Calculations on NiPdScMg [F-43m, No. 216] with DFT (LDA) yield an enthalpy of formation of -0.6 eV/atom. Calculations on K4Br3Cl [Imm2] with PET-OMAD-S+D3(BJ) (machine-learned potential) yield an enthalpy of formation of -1.9 eV/atom. With DFT-HSE06, we obtain for Sr2LaNbO6 [R-3] an enthalpy of formation of -3.2 eV/atom. Calculations on MoSrO₄ [P2₁/m, No. 11] with r2SCAN+rVV10 (remark: doubtful: it includes the strain energy of another functional's geometry) yield an enthalpy of formation of -2.7 eV/atom. In experiments on MoSrO4 (tetragonal, I41/a), the formation enthalpy is -1559 kJ/mol, or -2.693 eV/atom. Calculations on MgPbTi2O6 [Pmm2] with DFT-PBEsol yield an enthalpy of formation of -2.6 eV/atom. With WC, we obtain for Bi₂Ag₂SeSF₄ [Amm2, No. 38] (remark: doubtful: it includes the strain energy of another functional's geometry) an enthalpy of formation of -1.3 eV/atom. With DFT-r2SCAN, we obtain for VZrHfN₃ [P3m1, No. 156] (remark: not the ground state; doubtful) an enthalpy of formation of -1.6 eV/atom. Calculations on Na₂CN₂ [C2/m, No. 12] with DFT-PBEsol yield an enthalpy of formation of -0.5 eV/atom. Calculations on Pt₂FeSb [I4/mmm, No. 139] with SevenNet-l3i5 (machine-learned potential) yield an enthalpy of formation of -0.2 eV/atom. Calculations on Al₃TaTi₂ [P2/m, No. 10] with DFT-HSE06 yield an enthalpy of formation of -0.4 eV/atom. With DFT-PBEsol, we obtain for Sc2Si3 [Imm2] an enthalpy of formation of -0.6 eV/atom. With DFT-PBEsol, we obtain for GaIrTiMg [F-43m, No. 216] an enthalpy of formation of -0.6 eV/atom.